Computed values

[r2SCAN] monoclinic Mg2AuGa2 (C2/m, No. 12), Li_Au defect, site fraction 1/6: DOS near EF (about ±0.4 eV) = 0.278 states/eV per atom
[r²SCAN+SOC] Ti3NbC2N2 (Cmmm): DOS near EF (about ±0.4 eV) = 0.353 states/eV per atom
[HSE06] Ta7Mo5 (Cmmm), Sc substituting for Ta (next to 8 Ta), 1 in 14: DOS near EF (about ±0.4 eV) = 0.683 states/eV per atom
[PBEsol] PtAg3 (Pm-3m), Ir substituting for Pt, 1 in 8: DOS near EF (about ±0.4 eV) = 0.449 states/eV per atom
[rev-vdW-DF2] PtPb3Bi (P42/mnm): DOS near EF (about ±0.4 eV) = 0.463 states/eV per atom
[PBEsol] tetragonal MgTiZn6 (P4/mmm, No. 123): DOS near EF (about ±0.4 eV) = 0.541 states/eV per atom
[r2SCAN] cubic LaAu4Sb (F-43m, No. 216), neutral B_i defect, supercell of 24 atoms: DOS near EF (about ±0.4 eV) = 0.359 states/eV per atom
[r²SCAN+D3(BJ)] tetragonal ordered Y3In0.75Al0.25 (P4/mmm, No. 123), neutral In_Y defect (site 5 of 5), supercell of 32 atoms: DOS near EF (about ±0.4 eV) = 1.066 states/eV per atom
[OFR2] Hf6PdAs2 (P31m): DOS near EF (about ±0.4 eV) = 0.602 states/eV per atom
[HSE06] trigonal La3PdSn3Ge2 (P31m, No. 157), neutral v_Sn defect, supercell of 27 atoms: DOS near EF (about ±0.4 eV) = 0.417 states/eV per atom
[LDA] rhombohedral Ca3LaNi8 (R3m, No. 160): DOS near EF (about ±0.4 eV) = 0.792 states/eV per atom
[HSE06] Zr6CN (P-31c), neutral N interstitial, 32-atom cell: DOS near EF (about ±0.4 eV) = 0.619 states/eV per atom
[PBEsol] monoclinic MgAuAg3 (C2/c, No. 15), Cu_Mg defect, site fraction 1/6: DOS near EF (about ±0.4 eV) = 0.266 states/eV per atom
[LDA] CsCl-type FeSi, Sn_Si defect, site fraction 1/16: DOS near EF (about ±0.4 eV) = 0.533 states/eV per atom
[vdW-DF-C09] WAl4 (P1), Cu substituting for Al (site 5 of 7), 1 in 24: DOS near EF (about ±0.4 eV) = 0.337 states/eV per atom
[PBEsol] cubic La4PoTe3 (Pm-3m, No. 221), Sn_Po defect, site fraction 1/4: DOS near EF (about ±0.4 eV) = 0.676 states/eV per atom